Computed values

amorphous As41Ge28Se31 by r²SCAN with HSE06's shift (remark: a learned potential made the glass) → refractive index at 1550 nm 3.455
amorphous In58Ga42 oxide by r²SCAN with HSE06's shift (remark: a learned potential made the glass) → refractive index at 633 nm 2.035
Ni₆₁Ta₂₅Si₁₄ metallic glass by r²SCAN (remark: a learned potential made the glass) → mass density ρm 11.25 g/cm3, CN_avg 12.2, mean bond length 2.603 Å, energy of formation -0.292 eV per atom
a-La₀.₉₂Hf₀.₀₈O₁.₃₆₂N₀.₁₁₈ by r²SCAN with HSE06's shift (remark: a learned potential made the glass) → calculated Eg (Tauc) 3.35 eV, refractive index at 633 nm 2.159
amorphous 27.4In₂O₃·33.1ZnO·25.5HfO₂·14SnO₂ by r²SCAN+rVV10 (remark: a learned potential made the glass) → mass density ρm 7.214 g/cm3, elastic modulus 116 GPa, average coordination number of the cations 5.45, mean bond length 2.103 Å, energy of formation -2.18 eV per atom
a-Si₆₁N₃₉ (2.563 g/cc) by r²SCAN (remark: a learned potential made the glass) → εs 11.8
a-Ge₁₂Sb₅₄Te₃₄ by r²SCAN with HSE06's shift (remark: a learned potential made the glass) → refractive index at 1550 nm 5.911
amorphous Si27Ge22Se28Te23 by r²SCAN with HSE06's shift (remark: a learned potential made the glass) → refractive index at 1550 nm 3.131
amorphous 76Ga₂O₃·24Al₂O₃ by r²SCAN+rVV10 (remark: a learned potential made the glass) → mass density ρm 4.850 g/cm3, elastic modulus 128 GPa, average coordination number of the cations 4.59, mean bond length 1.874 Å, energy of formation -2.30 eV per atom
Co₇₈B₁₂C₁₀ metallic glass by r²SCAN (remark: a learned potential made the glass) → mass density ρm 8.330 g/cm3, CN_avg 11.6, mean bond length 2.388 Å, energy of formation 0.161 eV per atom
a-Si₀.₅₅Y₀.₄B₀.₀₅O₀.₈₃₃N₀.₆₂₈ by r²SCAN (remark: a learned potential made the glass) → εs 12.8
a-Ge₄₄Sb₂₂Se₃₄ by r²SCAN with HSE06's shift (remark: a learned potential made the glass) → refractive index at 1550 nm 4.352
a-C₆₉H₃₁ (1.877 g/cc) by r²SCAN+rVV10 (remark: a learned potential made the glass) → elastic modulus 132 GPa, CN_avg 3.20, mean bond length 1.433 Å, energy of formation 0.229 eV per atom, pressure 4.7 GPa
amorphous Ti68Nb26Si6 oxide by r²SCAN with HSE06's shift (remark: a learned potential made the glass) → calculated Eg (Tauc) 4.01 eV, refractive index at 633 nm 2.300
amorphous 74ZrO₂·26SiO₂ by r²SCAN with HSE06's shift (remark: a learned potential made the glass) → calculated Eg (Tauc) 5.30 eV, refractive index at 633 nm 2.006
a-Mg₀.₄₅Si₀.₃₉B₀.₁₆O₀.₆₇₅N₀.₅₃ by r²SCAN (remark: a learned potential made the glass) → εs 8.06